First-principles data

DFT (r2SCAN) run on MgFeIr2 (P4/mmm, tetragonal) finished: ΔE_f = -0.3 eV per atom
r2SCAN+rVV10 run on SbSe (C2/m) finished: second-order elastic constant C11 = 39.5 GPa, second-order elastic constant C12 = 17.5 GPa, second-order elastic constant C13 = 9.5 GPa, second-order elastic constant C22 = 82.1 GPa, second-order elastic constant C23 = 27.2 GPa, second-order elastic constant C33 = 29.0 GPa
r2SCAN+rVV10 run on Tl3PaSe4 (Cmmm) finished: average Bader volume per Tl atom = 31.4 Å³, average Bader volume per Pa atom = 20.8 Å³, average Bader volume per Se atom = 32.9 Å³
DFT (r2SCAN) run on AgGa4Al3 (C2/m, monoclinic) finished: second-order elastic constant C46 = -9.3 GPa